{"compound": "BaCa3Pd", "space_group": "I4mm", "system": "gold substituting for palladium, 1/5 substitution", "method": "optPBE-vdW", "remark": "doubtful: it includes the strain energy of another functional's geometry", "substitution energy [eV]": -0.21}
{"compound": "Sc2C", "space_group": "P-3m1", "system": "La substituting for Sc, 1 in 18", "method": "PET-OMat-S (machine-learned potential)", "substitution energy [eV]": 1.02}
{"compound": "CaCo4P2", "space_group": "P4_2/mnm", "system": "zirconium substituting for calcium, 1/4 substitution", "method": "r²SCAN", "substitution energy [eV]": -0.97}
{"compound": "L12 TiRh3", "system": "yttrium substituting for rhodium, 1/24 substitution", "method": "GGA-PBEsol", "substitution energy [eV]": 1.10}